First-principles data

We ran DD-RSH-CAM on substitutional Mg on the Ge site (Mg(Ge)) in zinc-blende Ge0.5Si0.5 in F-43m (remark: a charge may not be stable) and found that its emission width at 300 K (electron capture at charge 0) is 0.19 eV.
When an interstitial W atom (W(i)) in zinc-blende ZnSe is calculated with HSE06 hybrid DFT (remark: a lower state may be missing; this method missed its lab check on levels), the emission width at 300 K (hole capture at charge +1) is 0.30 eV.
We ran DD-RSH-CAM on Cr on Cd's site in wurtzite CdSe in P63mc (remark: this method missed its lab check on levels) and found that its emission width at 300 K (electron capture at charge +1) is 0.36 eV.
We ran DD-RSH-CAM on substitutional Ce on the Zr site (Ce(Zr)) in monoclinic zirconium oxide in P21/c (remark: not checked against measurements) and found that its emission width at 300 K (hole capture at charge -1) is 0.76 eV.
We ran HSE06 hybrid DFT on an interstitial Co atom (Co(i)) in cubic cadmium(II) sulfide in F-43m (remark: a lower state may be missing; this method missed its lab check on levels) and found that its emission width at 300 K (hole capture at charge +1) is 0.42 eV.
We ran DD-RSH-CAM on substitutional W on the In site (W(In)) in IGZO in R3m and found that its emission width at 300 K (hole capture at charge +2) is 0.71 eV.
We ran DD-RSH-CAM on substitutional Ag on the Ta site (Ag(Ta)) in B-tantalum(V) oxide and found that its emission width at 300 K (electron capture at charge -2) is 0.73 eV.
When substitutional K on the Si site (K(Si)) in beta-trisilicon tetranitride in P63/m is calculated with DD-RSH-CAM, the emission width at 300 K (electron capture at charge -2) is 0.74 eV.
When substitutional Si on the Te site (Si(Te)) in 2H-molybdenum(IV) telluride in P63/mmc is calculated with HSE06 hybrid DFT (remark: a lower state may be missing), the emission width at 300 K (hole capture at charge -1) is 0.37 eV.
When substitutional Re on the Sc site (Re(Sc)) in ordered Sc0.125Al0.875N in Cm (ordered phase of the alloy) is calculated with DD-RSH-CAM, the emission width at 300 K (hole capture at charge +1) is 0.60 eV.
When an interstitial W atom (W(i)) in rhombohedral LN in R3c is calculated with HSE06 hybrid DFT (remark: a lower state may be missing; an unsure finite-size correction; the guest may have taken a host atom's site; this method missed its lab check on levels), the emission width at 300 K (hole capture at charge +5) is 0.80 eV.
When substitutional Cr on the Zr site (Cr(Zr)) in ordered Hf0.5Zr0.5O2 in P-1 (ordered phase of the alloy) is calculated with HSE06 hybrid DFT (remark: this method missed its lab check on levels), the emission width at 300 K (electron capture at charge 0) is 0.77 eV.
We ran DD-RSH-CAM on substitutional Hf on the Al site (Hf(Al)) in wurtzite aluminium nitride (remark: a lower state may be missing; this method missed its lab check on levels) and found that its emission width at 300 K (hole capture at charge 0) is 0.69 eV.
When Zr on Mg's site in rutile MgF2 in P42/mnm is calculated with DD-RSH-CAM, the emission width at 300 K (hole capture at charge +1) is 0.89 eV.
When an interstitial Zn atom (Zn(i)) in B-niobia in C2/c is calculated with DD-RSH-CAM (remark: a lower state may be missing; this method missed its lab check on levels), the emission width at 300 K (hole capture at charge +1) is 0.71 eV.
When substitutional B on the Dy site in cubic Dy2O3 (at the 8a Wyckoff position with 6 O nearest neighbours, average distance 2.28 Å) is calculated with HSE06 hybrid DFT, the emission width at 300 K (electron capture at charge +1) is 0.66 eV.